formula  symmetry  system  observed  functional  result
O3SrTi  P4mm  with the lattice vectors of BaTiO3  unstrained O3SrTi (cubic perovskite, Pm-3m): band gap 3.1 eV  r²SCAN  calculated electronic band gap 2.24 eV
orthorhombic N2SiZn  -  -  -  PBE+D3(BJ)  volume per atom 10.3 Å³/atom